First-principles data

MgSc₂Fe (space group P4/mmm, No. 123), (110) facet, 8.8 Å film; HSEsol (remark: doubtful: it includes the strain energy of another functional's geometry); surface energy: 1.81 J/m²
La3In2Ge (space group P-3m1), (10-10) surface, 4.7 Å film; r2SCAN; surface energy: 0.88 J/m²
MgPt5Ag2 (space group I4/mmm), (100) surface, 9.8 Å film; PET-MAD-S 1.6 (machine-learned potential); surface energy: 1.66 J/m²
CaMnF₆ (space group C2/m, No. 12), (010) facet, 11.4 Å film; r2SCAN+rVV10; surface energy: 0.72 J/m²
RuNi₂Cu₂ (space group R3̄m, No. 166), (101̄1) facet, 6.6 Å film; PBEsol; surface energy: 2.46 J/m²
BaPt₂As (space group I4̄2d, No. 122), (110) facet, 5.5 Å film; r2SCAN; surface energy: 0.93 J/m²
Sc₅Ga₂N₇ (space group C2/m, No. 12), (001) facet, 13.7 Å film; MACE-MPA-0 (machine-learned potential); surface energy: 1.83 J/m²
SrIrCoB₂ (space group I4̄m2, No. 119), (100) facet, 7.5 Å film; r2SCAN+rVV10; surface energy: 2.20 J/m²
L12 TiPt3 (space group Pm-3m), (311) surface, 7.1 Å film; PBEsol; surface energy: 2.52 J/m²
BaCoF₆ (space group R3̄m, No. 166), (112̄0) facet, 7.3 Å film; MACE-MPA-0 (machine-learned potential); surface energy: 0.17 J/m²
TiTaCu (space group P4/nmm, No. 129), (100) facet, 8.0 Å film; HSE06 (remark: doubtful: it includes the strain energy of another functional's geometry); surface energy: 2.27 J/m²
Nb₂Fe (space group I4/mmm, No. 139), (100) facet, 4.7 Å film; r2SCAN; surface energy: 2.48 J/m²
Y₂Ni₃ (space group Cmce, No. 64), (110) facet, 4.4 Å film; LDA (remark: doubtful: it includes the strain energy of another functional's geometry); surface energy: 1.81 J/m²
K2MgSnTe4 (space group I-42m), (100) surface, 8.6 Å film; PET-OMat-S+D3(BJ) (machine-learned potential); surface energy: 0.32 J/m²
MgSc₃Ir₂ (space group P4/mmm, No. 123), (110) facet, 8.8 Å film; HSE06 (remark: doubtful: it includes the strain energy of another functional's geometry); surface energy: 1.56 J/m²
CsLuTe2 (space group P63/mmc), (11-20) surface, 11.0 Å film; r2SCAN; surface energy: 0.40 J/m²
Mg2PbS3 (space group P-3m1), (11-20) surface, 9.5 Å film; PBEsol+D3(BJ) (remark: doubtful: it includes the strain energy of another functional's geometry); surface energy: 1.07 J/m²
PdSnS (space group Pca21), (010) surface, 6.1 Å film; PBEsol; surface energy: 1.03 J/m²
PdNiSb (space group F-43m), (110) surface, 8.3 Å film; HISS (remark: doubtful: it includes the strain energy of another functional's geometry); surface energy: 1.17 J/m²
V₂Pt₃Zn (space group P4/mmm, No. 123), (110) facet, 7.7 Å film; r2SCAN (remark: doubtful: it includes the strain energy of another functional's geometry); surface energy: 2.46 J/m²
W₄Mo₄Cr (space group Fmmm, No. 69), (100) facet, 8.8 Å film; PBEsol; surface energy: 3.29 J/m²
D03 Fe₃Ge, (110) facet, 4.0 Å film; HSE06 (remark: doubtful: it includes the strain energy of another functional's geometry); surface energy: 1.29 J/m²
Ta8Cr (space group I4/mmm), (110) surface, 13.8 Å film; vdW-DF3-opt2 (remark: doubtful: it includes the strain energy of another functional's geometry); surface energy: 2.61 J/m²
MnAu₃ (space group P6₃/mmc, No. 194), (0001) facet, 9.4 Å film; PBEsol (remark: not the ground state); surface energy: 1.15 J/m²
BaLaCuS₃ (space group P2₁/m, No. 11), (010) facet, 4.1 Å film; AM05 (remark: doubtful: it includes the strain energy of another functional's geometry); surface energy: 0.62 J/m²
Pb3SnSSe3 (space group Cm), (010) surface, 10.6 Å film; PET-OMat-S (machine-learned potential); surface energy: 0.33 J/m²
CaPtPdIn (space group F4̄3m, No. 216), (110) facet, 7.1 Å film; PBEsol; surface energy: 0.84 J/m²
BaRh2In (space group P63/mmc), (10-10) surface, 4.0 Å film; r2SCAN; surface energy: 1.20 J/m²
In₂BiTe (space group Cmcm, No. 63), (001) facet, 12.3 Å film; PET-OMat-S (machine-learned potential); surface energy: 0.12 J/m²
YHfP2 (space group R-3m), (11-20) surface, 3.8 Å film; r2SCAN+SOC; surface energy: 1.42 J/m²
ordered ZnS₀.₇₅Te₀.₂₅ (space group R3m, No. 160), (112̄0) facet, 7.8 Å film; r2SCAN+D3(BJ)-ATM; surface energy: 0.45 J/m²
Rh₃Pd (space group P4/mmm, No. 123), (110) facet, 7.6 Å film; BLYP (remark: doubtful: it includes the strain energy of another functional's geometry); surface energy: 1.48 J/m²